DFT results

Crystal; Space group; System; Functional; Remark; ¹³⁹La Fermi contact hyperfine coupling [MHz]; Lanthanum-139 axial hyperfine parameter b (with A∥ = a + 2b) [MHz]
hexagonal lanthanum(III) oxide; P-3m1; substitutional cobalt impurity at the lanthanum site, charge -2, spin 1, about C1 symmetry, nucleus: La with 7 O at 2.36 to 2.74 Å and 1 Co at 3.08 Å, 3.08 Å from the atom with the most spin; DD-PBE0 on HSE06 geometries; "hardly checked against measurements for such a metal; the isotropic part lacks core polarization"; -3.86; -0.55